Calculations on an O vacancy with added NH near the interface of amorphous SiO2 on amorphous InGaZnO4 (0.8 Å into the amorphous InGaZnO4 from interface 1) with HISS (remark: one site in one model; a metastable level in HSE06; includes a wider rearrangement of the stack; the same calculation in HSE06 missed its lab check) yield a +2/+1 CTL referenced to the VBM of amorphous InGaZnO4 of 2.03 eV.

Calculations on extra O atom at an interstitial site near the amorphous Al2O3/amorphous InGaZnO4 interface (5.3 Å into the amorphous InGaZnO4 from interface 2, bonded to 1 Ga + 1 O + 1 Zn at charge +2, bonded to 1 Ga + 2 In at charge -2) with HISS (remark: one site in one model; the defect moves or rebonds away from this site; its depth differs with its charge; the same calculation in HSE06 missed its lab check) yield a +2/+1 CTL referenced to the VBM of amorphous InGaZnO4 of 1.54 eV.